Calculated properties

r2SCAN+rVV10 with HSE06 band edges run on CdZnTe2 in P3m1, Te_Zn defect, at the chemical potential limit most favorable to the defect (remark: further charges may be stable) finished: charge-state +2 formation energy (EF at the VB maximum) = 1.16 eV, charge-state +1 formation energy (EF at the VB maximum) = 1.09 eV, charge-state 0 formation energy (EF at the VB maximum) = 1.30 eV, charge-state -1 formation energy (EF at the VB maximum) = 2.49 eV, charge-state -2 formation energy (EF at the VB maximum) = 3.57 eV
r2SCAN+rVV10 with HSE06 band edges run on skippenite (Bi2TeSe2) in R-3m, Sn on Bi's site, in the growth that favours it most (remark: further charges may be stable) finished: charge-state 0 formation energy (EF at the VB maximum) = 0.34 eV, charge-state -1 formation energy (EF at the VB maximum) = 0.82 eV
r2SCAN+rVV10 with HSE06 band edges run on 4H-gallium(II) selenide, Br_Se defect, 2a (0, 0, 0.36), allowed μi giving the lowest defect ΔHf finished: charge-state +1 formation energy (EF at the VB maximum) = 0.14 eV, charge-state 0 formation energy (EF at the VB maximum) = 1.33 eV, charge-state -1 formation energy (EF at the VB maximum) = 2.59 eV
r2SCAN with HSE06 band edges run on Sr4RhTaO8 in Cmmm, O_i defect, at the chemical potential limit most favorable to the defect (remark: further charges may be stable) finished: charge-state 0 formation energy (EF at the VB maximum) = 1.56 eV, charge-state -1 formation energy (EF at the VB maximum) = 3.24 eV, charge-state -2 formation energy (EF at the VB maximum) = 4.73 eV